With B3LYP-D4/C-PCM, we obtain for the second transition state in the aqueous oxidation of the Si-Ge bond of Si(OH)-Ge at a corner of a ten-atom cage cut from silicon and capped with H, as on a (111) face, with Si elsewhere (a cluster model of SiGe) by H2O2 (3 further explicit waters, etchant at 1 mol/L, multistep oxidation; at this point: H transfer) a Si-Ge distance (bond to the leaving group) of 2.622 Å and a magnitude of the imaginary frequency of 566 cm-1. Calculations on the third transition state in the aqueous cleavage of the Ti-O bond of Ti(OH)3-OTi(OH)3 (a cluster model of TiO2) by H3PO4 (no further explicit waters, etchant at 1 mol/L, a path on which the metal first binds the new group; at this point: Ti-O breaks) with ωB97M-V/SMD//B3LYP-D4 yield a Ti-O Wiberg bond order (bond to the leaving group) of 0.06, an intrinsic atomic orbital charge on the central Ti of 1.52 e and an intrinsic atomic orbital charge on the leaving O of -0.71 e. With ωB97M-V/SMD//B3LYP-D4, we obtain for the first transition state in the aqueous cleavage of the Si-O bond of Si(OSiH3)2(OH)-OH (a cluster model of SiO2) by HF with HCl (3 further explicit waters, etchant at 1 mol/L, its parts already together, associative path; at this point: Si-F forms and 3 H transfers) a Si-O Wiberg bond order (bond to the leaving group) of 0.50, an intrinsic atomic orbital charge on the central Si of 1.93 e, an intrinsic atomic orbital charge on the leaving O of -0.72 e and a Si-F Wiberg bond order (forming bond) of 0.17. Calculations on a single interstitial Sn atom in a-HfO2 (charge state q = +2, arithmetic mean over cells) with DD-PBE0 on r2SCAN geometries (remark: not checked against measurements; a learned potential made the glass; a lower path may be missing; the glass settles at the lowest site, which raises the barrier) yield a barrier to migrate 10 Å from its lowest site of 4.07 eV.